cubic Ru2AlGe [Fm-3m] by r²SCAN => shear modulus μ 113 GPa, modulus of elasticity 293 GPa
perovskite lanthanum hafnium oxynitride by r2SCAN, of the electrons alone, at long wavelengths => refractive index anisotropy (Δn) 0.144, optical index n 2.454